Simulation summary

formula, space group, theory, enthalpy of formation [eV atom⁻¹]
Nb2MoO8, "P1, #1", r²SCAN, -2.58
IrTa(PO4)3, P1, r²SCAN, -2.22
Hf2W3Si4, "P2_1/c, #14", r²SCAN, -0.50
Ra3Mg2As4, "C2/m, #12", r2SCAN+rVV10, -1.11
GaAlCl4, "Pnna, #52", r2SCAN+rVV10, -1.52
Mn2Fe2Co2GaAl, P-4m2, r²SCAN, -0.12
NaAsTeO5, "P-1, #2", r²SCAN, -1.44
La4Co3Cu, "Pmm2, #25", r²SCAN, -0.01
C12H20N2O6, P-1, r2SCAN+rVV10, -0.46
Pt3Ga2Bi, "Cmcm, #63", r²SCAN, -0.51
Sc2Ru5GeSi2, "P4/mbm, #127", r²SCAN, -0.73
CaCuGe, "Pnma, #62", r²SCAN, -0.52
LaMnO4, "I4_1/amd, #141", r2SCAN+U, -2.52
Mg4InGa, "P4/mmm, #123", r²SCAN, -0.09
Fr2RbAs, "P6_3/mmc, #194", r2SCAN+rVV10, -0.40
CrThSe3, "Pnma, #62", r²SCAN, -1.51